Calculated properties

FeO<sub>6</sub>SbV [P4<sub>2</sub>nm] was studied in r2SCAN+U, where its surface oxygen vacancy formation energy equals 2.35 eV.

Within r2SCAN+U, Ba2NiWO6 [Fm-3m] (element: O, face: (1 0 0)) is found to have a surface oxygen vacancy formation energy of 4.99 eV.

barium vanadium oxide (Ba<sub>3</sub>VO<sub>5</sub>) [I4/mcm] was studied in r2SCAN+U, where its surface oxygen vacancy formation energy equals 4.88 eV.

Within r2SCAN+U, magnesium vanadium oxide (MgV<sub>3</sub>O<sub>9</sub>) [C2/c] is found to have a surface oxygen vacancy formation energy of -0.13 eV.